1. Ni<sub>2</sub>Al<sub>5</sub>, (001) thin film, about 10 Å thick, with Ga for the outermost Al: r2SCAN D(E) averaged from about 0.2 eV below to about 0.2 eV above E<sub>F</sub> 0.374 states/eV per atom
2. LaPtGaN (P4/nmm, tetragonal), neutral antisite Ga on the La sublattice (Ga<sub>La</sub>), 32-atom cell: r2SCAN D(E) averaged from about 0.4 eV below to about 0.4 eV above E<sub>F</sub> 0.306 states/eV per atom
3. strontium digermanide (SrGe<sub>2</sub>) (R-3m, rhombohedral), (11-20) surface, 8.2 Å film: LAK electron affinity 3.22 eV
4. ordered VSnS<sub>1.5</sub>Se<sub>2.5</sub> (Cm, monoclinic): r2SCAN+D3(BJ) (remark: doubtful) average volume per atom 22.3 Å³ per atom
5. Hg<sub>2</sub>ZnSe<sub>3</sub> (P3m1, trigonal), Cl substitutional on Se (Cl<sub>Se</sub>) (next to 4 Hg), 1 in 12: PBEsol computed gap between the highest occupied and lowest unoccupied levels 0.000 eV
6. ScRhCu<sub>4</sub> (F-43m, cubic), neutral antisite Sc on the Rh sublattice (Sc<sub>Rh</sub>), 24-atom cell, from the pure elements: r2SCAN formation energy 0.22 eV
7. molybdenum ditelluride (MoTe<sub>2</sub>) (P-6m2, hexagonal), As substitutional on Te (As<sub>Te</sub>) (site 2 of 3), 4.17% As: rVV10 (remark: doubtful: the moment doesn't fit the electron count, so bands are partly filled on this k-mesh) total magnetization of the cell 0.778 μB, largest local magnetic moment (spin contribution) 0.115 μB
8. W<sub>2</sub>MoCrN<sub>4</sub>(11-20) slab (P-6m2, hexagonal), 5.6 Å film: WC computed band gap 0.00 eV
9. RuCo<sub>6</sub> (R-3m, rhombohedral): PET-OMat-S (machine-learned potential) bulk modulus 186 GPa
10. Pt<sub>8</sub>Sb (I4/mmm, tetragonal): MS1 D(E) averaged from about 0.4 eV below to about 0.4 eV above E<sub>F</sub> 0.934 states/eV per atom
11. RuIrCo (I4mm, tetragonal), neutral antisite Co on the Ru sublattice (Co<sub>Ru</sub>), 27-atom cell, from the pure elements: PBEsol formation energy 0.18 eV
12. ZrRuIrAl (F-43m): SG4 G<sub>Hill</sub> 119.1 GPa, polycrystalline Young's modulus (Hill) 303.8 GPa, C<sub>11</sub> 387.1 GPa, C<sub>12</sub> 144.3 GPa, C<sub>44</sub> 117.7 GPa, Poisson's ratio from the Hill-averaged bulk and shear moduli 0.275
13. ordered GeMgS<sub>1.5</sub>Te<sub>0.5</sub> (Cm, monoclinic): B3LYP E<sub>onset</sub> (α = 10 μm⁻¹) 2.692 eV, R at 589 nm 31.77 %, 589 nm refractive index 3.582, k (589 nm) 0.047, 193 nm refractive index 1.936, k (193 nm) 2.064
14. fluorite calcium fluoride, Ti substitutional on Ca (Ti<sub>Ca</sub>), 1 in 16: PBEsol+SOC total magnetization of the cell 2 μB, largest local magnetic moment (spin contribution) 1.671 μB, largest orbital moment magnitude on any atom 0.039 μB
15. Y<sub>2</sub>PtNi<sub>3</sub>Si<sub>4</sub> (P-4m2, tetragonal), Pb substitutional on Si (Pb<sub>Si</sub>) (site 1 of 3), 1 in 16: HSE06 D(E) averaged from about 0.4 eV below to about 0.4 eV above E<sub>F</sub> 0.355 states/eV per atom
16. HfTaB<sub>4</sub>(11-20) slab (P6/mmm, hexagonal), 9.3 Å film: r2SCAN+SOC D(E) averaged from about 0.2 eV below to about 0.2 eV above E<sub>F</sub> 0.146 states/eV per atom
17. TiNb<sub>2</sub>Mo<sub>3</sub>(010) slab (Amm2, orthorhombic), 9.1 Å film: HISS+SOC (remark: doubtful: it includes the strain energy of another functional's geometry) surface energy per unit area 2.77 J/m²
18. ScZnSn (Pnma, orthorhombic), neutral Zn-site vacancy (V<sub>Zn</sub>), 24-atom cell, from the pure elements: PBEsol formation energy 0.31 eV
19. strontium molybdate (SrMoO<sub>4</sub>) (Cmcm, orthorhombic), (100) surface, 3.8 Å film: TASK electron affinity 2.08 eV
20. MgCu<sub>2</sub>Zn<sub>4</sub>(0001) slab (R-3m, rhombohedral), 18.5 Å film: r2SCAN D(E) averaged from about 0.2 eV below to about 0.2 eV above E<sub>F</sub> 0.262 states/eV per atom
21. In6AsSb5 (Amm2): HSE06 D(E) averaged from about 0.4 eV below to about 0.4 eV above E<sub>F</sub> 0.286 states/eV per atom
22. Mg<sub>2</sub>Zr<sub>2</sub>Zn(101) slab (I4/mmm, tetragonal), 9.3 Å film: r2SCAN nearest-neighbor distance averaged over all atoms 2.907 Å, height difference between the highest and lowest nuclei in the film 8.165 Å, minimum nearest-neighbour distance 2.791 Å
23. Ti<sub>4</sub>NbNi<sub>3</sub>Ge<sub>4</sub> (Pm, monoclinic): MS0 D(E) averaged from about 0.4 eV below to about 0.4 eV above E<sub>F</sub> 0.665 states/eV per atom
24. NbGaF<sub>6</sub> (R-3, rhombohedral), neutral F-site vacancy (V<sub>F</sub>), 32-atom cell: PBEsol total magnetization of the cell 1 μB, largest local magnetic moment (spin contribution) 0.282 μB